Computed values

Formula & Symmetry & Functional & Remark & Enthalpy of formation [eV per atom] & experiment \\
\hline
Li2Pd3SSe8 & R-3m & MACE-MPA-0 (machine-learned potential) & - & -0.31 & - \\
ordered Ge$_{2.5}$Si$_{0.5}$N$_4$ & R$\bar{3}$m & PBE+D3(BJ) & doubtful: it includes the strain energy of another functional's geometry & -0.33 & - \\
BaSrZr2O6 & Amm2 & SevenNet-l3i5+D3(BJ) (machine-learned potential) & - & -3.30 & - \\
D022 tantalum trialuminide & - & DFT-PBEsol & - & -0.32 & formation enthalpy = -95.3 kJ/mol (298 K, Knudsen effusion mass spectrometry) \\
alpha-Si3N4 & P31c & PBEsol+D3 & doubtful: it includes the strain energy of another functional's geometry & -1.41 & formation enthalpy = -828.9 kJ/mol, or -1.227 eV/atom (α) \\
EuBrI & Pnma & PBE+U & - & -2.17 & - \\
NbReS2Se2 & P-6m2 & DFT-PBEsol & doubtful: it includes the strain energy of another functional's geometry & -0.66 & - \\
Co$_2$RhNi & R$\bar{3}$m & MACE-MPA-0 (machine-learned potential) & - & 0.08 & - \\
CaF2 & Fm-3m & PET-MAD-S 1.6 (machine-learned potential) & - & -4.27 & formation enthalpy = -1228 kJ/mol (fluorite, 298.15 K) \\
Ge$_2$SbScTe$_5$ & P3m1 & rev-vdW-DF2 & - & -0.41 & - \\
AgSe$_2$NbO$_7$ & Cmcm & r2SCAN+D3(BJ) & - & -1.40 & - \\
B$_2$AlP$_3$ & P3m1 & DFT-PBE & doubtful: it includes the strain energy of another functional's geometry & -0.26 & - \\
ZrPt & Pm$\bar{3}$m & DFT-PBE & - & -0.92 & ZrPt (Cmcm): formation enthalpy = -190 kJ/mol \\
Ni$_2$Li$_2$SbO$_6$ & C222$_1$ & PBE+U & - & -1.72 & - \\
HfGeTiO$_6$ & Imm2 & DFT-PBEsol & - & -2.51 & - \\
SiC7 & P-43m & MACE-MPA-0 (machine-learned potential) & - & 0.50 & - \\